Computed values

compound	system	theory	remark	result
hydrogen loss from adsorbed CH3CH (CH3CH* → CH3C* + H*) on the Si/Ti-terminated C54-TiSi2(131) slab with bulk axes a < b < c	-	rev-vdW-DF2	this method missed its lab check	activation barrier from the adsorbed reactant 0.79 eV
reaction cyclo[CCHCHCHCHCH]* → cyclo[CCCHCHCHCH]* + H* on Ru/Si-terminated CsCl-type RuSi(110) precovered with 12.3 Si per nm²	supercell area of 0.97 nm²	rev-vdW-DF2	this method missed its lab check on clean surfaces' barriers; the surface itself rearranges; the barrier may be too high, as the path starts above the reactants' lowest state	activation barrier from the adsorbed reactant 0.96 eV
the reaction BH2OC(CH3)(CHC(CH3)(O))* → acac* + BH2* on Ru(10-15)	acac: acetylacetonate	optB88-vdW//rev-vdW-DF2	the same calculation in rev-vdW-DF2 missed its lab check; a lower, chelated state may have been missed	activation barrier from the adsorbed reactant 0.75 eV
the reaction Al(N(CH3)2)3* → Al(N(CH3)2)2* + N(CH3)2* on Al/Ni-terminated NiAl(110) precovered with 2.4 dmap per nm²	1.64 nm² cell, dmap: 1-dimethylamino-2-propoxide	rev-vdW-DF2	this method missed its lab check on clean surfaces' barriers; the surface itself rearranges; the layer rearranges into a higher form than its reference, and a lower one may exist; the layer has a lower arrangement that the search missed	activation barrier from the adsorbed reactant 0.81 eV
Si2H6* → SiH3SiH2* + H* on Ir(211) precovered with 12.8 F/nm²	supercell area of 1.09 nm²	optB88-vdW//rev-vdW-DF2	the same calculation in rev-vdW-DF2 missed its lab check on clean surfaces' barriers; the layer rearranges into a higher form than its reference, and a lower one may exist; a pose with a barely broken bond is lower; an adsorbed state may be short-lived; it may split as it lands; the barrier may be too low, as DFT didn't follow the whole path; an earlier saddle may be higher	activation barrier from the adsorbed reactant 0.36 eV
the reaction CoCl2* → CoCl* + Cl* on Al/Co-terminated CoAl(110) precovered with 5.5 C2H5 per nm²	0.91 nm² cell	r2SCAN+rVV10//rev-vdW-DF2	the same calculation in rev-vdW-DF2 missed its lab check on clean surfaces' barriers; the energy of spin polarization is rev-vdW-DF2's; the layer rearranges into a higher form than its reference, and a lower one may exist; the saddle has no imaginary mode on a rigid slab; the search may have missed a lower arrangement of the layer; the slab's lower magnetic state isn't used; may be off by tenths of an eV, from the treatment of spin	activation barrier from the adsorbed reactant 0.10 eV
CH3NH* → CH3N* + H* step on the (001) face of Al/Cu-terminated η2-CuAl, indexed with b < c < a	-	RPBE//rev-vdW-DF2	-	activation barrier from the adsorbed reactant 1.53 eV
surface reaction Si2Cl6* → SiCl2SiCl3* + Cl* on silicon-terminated TaSi2(10-12) precovered with 2.6 N(CH3)2/nm²	supercell area of 1.53 nm²	RPBE//rev-vdW-DF2	the reactant is unbound in this method, so this means little	activation barrier from the adsorbed reactant 1.34 eV
reaction Mo(CH2CHCH2)Cp(CO)2* → Mo(CH2CHCH2)Cp(CO)* + CO* on Mo(321) precovered with 10.8 H per nm²	supercell area of 1.67 nm²	RPBE//rev-vdW-DF2	an adsorbate's ring lies on the surface, and has nearly left its metal; the saddle has no imaginary mode on a rigid slab; the reactant is unbound in this method, so this means little; the top lies below the separated reactants or products	activation barrier from the adsorbed reactant -0.02 eV
Co(CH2CHCH2)(CO)3* → Co(CO)3* + CH2CHCH2* on Si-terminated CoSi2(111) with 2.7 N(CH3)2 nm⁻² preadsorbed	supercell area of 1.49 nm²	rev-vdW-DF2	this method missed its lab check on clean surfaces' barriers; the path may rise further; a lower path may have been missed; only an estimate, as no saddle converged	activation barrier from the adsorbed reactant 1.00 eV; energy of the transition state relative to the gas-phase reactant 0.30 eV
SiH3CH3* → CH3* + SiH3* on CH2CHCH2-precovered (1.7 nm⁻²) Ni/Si-terminated NiSi(111)	supercell area of 1.16 nm²	rev-vdW-DF2	this method missed its lab check on clean surfaces' barriers	activation barrier from the adsorbed reactant 0.86 eV; reverse activation barrier from the separately adsorbed products 2.04 eV; energy of the transition state relative to the gas-phase reactant 0.51 eV
HCOOH(ads) → HCOO(ads) + H(ads) on the Pt(111) surface	-	rev-vdW-DF2	this method missed its lab check	activation barrier from the adsorbed reactant 0.52 eV; energy of the transition state relative to the gas-phase reactant -0.09 eV
reaction Al(EtCp)Cl2* → Al(EtCp)Cl* + Cl* on Al/Ir-terminated IrAl(110)	-	r2SCAN+rVV10//rev-vdW-DF2	the same calculation in rev-vdW-DF2 missed its lab check; an adsorbate's ring lies on the surface, and has nearly left its metal	activation barrier from the adsorbed reactant 0.46 eV
the reaction CH2CHCH(CH2)O* → CH2CCH(CH2)O* + H* on Rh(100)	-	rev-vdW-DF2	this method missed its lab check	activation barrier from the adsorbed reactant 0.79 eV
reaction Zr(cyclo[C(CH2)CHCHCHCH])(MeCp)* → Zr(MeCp)* + cyclo[C(CH2)CHCHCHCH]* on Al-terminated D023-ZrAl3(110)	-	rev-vdW-DF2	this method missed its lab check; only an estimate, as no saddle converged	activation barrier from the adsorbed reactant 0.79 eV
oxygen loss from adsorbed MoO2Br (MoO2Br* → MoOBr* + O*) on the Mo/Si-terminated (110) slab of tetragonal MoSi2	-	r2SCAN+rVV10//rev-vdW-DF2	the same calculation in rev-vdW-DF2 missed its lab check; only an estimate, as no saddle converged	activation barrier from the adsorbed reactant 0.26 eV
reaction Al(dmap)Cl2* → Al(dmap)Cl* + Cl* on Al/Cu-terminated θ-CuAl2(101)	dmap: 1-dimethylamino-2-propoxide	r2SCAN+rVV10//rev-vdW-DF2	the same calculation in rev-vdW-DF2 missed its lab check	activation barrier from the adsorbed reactant 0.39 eV; energy of the transition state relative to the gas-phase reactant -1.55 eV
the reaction Al(C2H5)3Cl* → Al(C2H5)2Cl* + C2H5* on Al/Ru-terminated RuAl(110)	-	optB88-vdW//rev-vdW-DF2	the same calculation in rev-vdW-DF2 missed its lab check; a bond is so stretched that an adsorbate may be little more than its pieces	activation barrier from the adsorbed reactant 0.25 eV
H elimination from adsorbed CNH to adsorbed CN on Si-terminated IrSi(011) (lattice axes b < a < c) carrying 15.3 preadsorbed Si/nm²	supercell area of 1.57 nm²	r2SCAN+rVV10//rev-vdW-DF2	the same calculation in rev-vdW-DF2 missed its lab check on clean surfaces' barriers; the surface itself rearranges; an adsorbed state may be short-lived; the barrier may be far too high, as the path may not begin at the reactant's lowest pose; the layer is metastable	activation barrier from the adsorbed reactant 1.25 eV
reaction SiH3CH3* → CH3* + SiH3* on Si-terminated MnP-type RhSi(011) (axes b < a < c) precovered with 8.8 CH3 per nm²	supercell area of 1.58 nm²	r2SCAN+rVV10//rev-vdW-DF2	the same calculation in rev-vdW-DF2 missed its lab check on clean surfaces' barriers; the layer rearranges into a lower form than its reference; the layer has a lower arrangement that the search missed; counts from the reactant's rearranged layer; the top may be too high, as its layer is in a higher form than the reactant's; the search may have missed a lower arrangement of the layer; only an estimate, as no saddle converged	activation barrier from the adsorbed reactant 3.54 eV
reaction CoCp2* → Co(Cp)* + (Cp)* on Co/Si-terminated CoSi(100) precovered with 1.9 (Cp) per nm²	supercell area of 1.56 nm²	rev-vdW-DF2	this method missed its lab check on clean surfaces' barriers; a lower path may have been missed; DFT didn't follow the whole path	activation barrier from the adsorbed reactant 1.74 eV; energy of the transition state relative to the gas-phase reactant 0.34 eV
surface reaction Al(CH3)3(a) → Al(CH3)2(a) + CH3(a) on Al-terminated Al3Ti(110) with Br preadsorbed at 8.6 atoms nm⁻²	supercell area of 1.4 nm²	RPBE//rev-vdW-DF2	the surface itself rearranges; the layer rearranges into a lower form than its reference; an adsorbed state may be short-lived; it may split as it lands; the layer has a lower arrangement that the search missed; counts from the reactant's rearranged layer; the top may be too high, as its layer is in a higher form than the reactant's; may include a further rebuilding of the surface; the reactant is unbound in this method, so this means little	activation barrier from the adsorbed reactant 1.17 eV
Hf(CH3NCH2)* → Hf* + CH3NCH2* on the Si-terminated HfSi(210) surface (b < c < a setting)	-	optB88-vdW//rev-vdW-DF2	the same calculation in rev-vdW-DF2 missed its lab check; the saddle has no imaginary mode on a rigid slab	activation barrier from the adsorbed reactant 1.31 eV
H2* → 2 H* on silicon-terminated NiSi2(111) precovered with 9.5 chlorine atoms per square nanometre	supercell area of 1.15 nm²	RPBE//rev-vdW-DF2	the surface itself rearranges; DFT didn't follow the whole path	activation barrier from the adsorbed reactant 1.25 eV; reverse activation barrier from the separately adsorbed products 1.17 eV; energy of the transition state relative to the gas-phase reactant 1.25 eV; energy of the transition state less that on the clean surface, both relative to the gas 0.33 eV
the reaction ZrCpCl* → Zr(Cp)* + Cl* on Si-terminated ZrSi2(021) (axes c < a < b)	-	rev-vdW-DF2	this method missed its lab check	activation barrier from the adsorbed reactant 0.68 eV
dissociation of SiH3Cl* into SiH2Cl* and H* on the Si-terminated (112) surface of tetragonal WSi2 precovered with 9.6 Si/nm²	supercell area of 1.24 nm²	rev-vdW-DF2	this method missed its lab check on clean surfaces' barriers; the surface itself rearranges	activation barrier from the adsorbed reactant 0.41 eV; reverse activation barrier from the separately adsorbed products 1.20 eV; energy of the transition state relative to the gas-phase reactant -0.16 eV
formation of MoP(PF3)2* and NH3* from Mo(NH3)P(PF3)2* on the Mo/N-terminated (001) facet of β-phase Mo2N	-	rev-vdW-DF2	this method missed its lab check	activation barrier from the adsorbed reactant 1.05 eV
dissociation of AlH(CH3)2* into AlH(CH3)* and CH3* on the Al-terminated Al3Ta(110) slab precovered by CH3 at 8.6 per nm²	supercell area of 1.4 nm²	r2SCAN+rVV10//rev-vdW-DF2	the same calculation in rev-vdW-DF2 missed its lab check on clean surfaces' barriers; an adsorbed state may be short-lived; the layer has a lower arrangement that the search missed; the surface itself rearranges; the layer rearranges into a higher form than its reference, and a lower one may exist; only an estimate, as no saddle converged; a reactant or product has no intact minimum	activation barrier from the adsorbed reactant 0.44 eV
surface reaction MoBr3(a) → MoBr2(a) + Br(a) on the Si termination of Mo3Si(110) in the presence of 17.7 preadsorbed Si atoms per nm²	supercell area of 1.35 nm²	r2SCAN+rVV10//rev-vdW-DF2	the same calculation in rev-vdW-DF2 missed its lab check on clean surfaces' barriers; the surface itself rearranges; an adsorbed state may be short-lived; the search may have missed a lower arrangement of the layer	activation barrier from the adsorbed reactant 0.09 eV